Computed values

clean Ge(001)-2×1, reaction Si2H6(g) → Si2H5* + H* (dissociative adsorption; Si2H5 goes to the Ge atom and H to the Si atom) at the two atoms of one dimer (bare Ge and bare Si), 2.56 nm² cell by rev-vdW-DF2//r2SCAN+rVV10 (remark: not checked against measurements) → adsorption energy before reaction (negative if bound) -0.49 eV, reaction energy (from the separated reactants to the product) -1.76 eV
CO2 adsorbed on Mo/Si-terminated tetragonal MoSi2(110) by optB88-vdW//rev-vdW-DF2 (remark: the same calculation in rev-vdW-DF2 missed its lab check) → adsorption energy (negative if bound) -0.94 eV, formation energy (against H2O(g), CH4(g) and H2(g)) 0.93 eV
clean (110) surface of molybdenum, reaction AlMe2(OiPr) → C5H12AlO* + H* (by C-H scission; AlMe2(OiPr) = isopropoxodimethylaluminium), supercell area of 1.12 nm² by r2SCAN+rVV10 (remark: this method missed its lab check on barriers; a lower path may exist; other bonds change too) → activation barrier (from the adsorbed state) 0.29 eV, transition-state energy (relative to the separated reactants) -2.59 eV, largest barrier from a minimum on the path itself 0.46 eV
the reaction RuO4(g) + 4 SiH4(g) → Ru(s) + 4 SiH3OH(g) by CCSD(T) with measured sublimation enthalpies → reaction enthalpy at 298 K -10.84 eV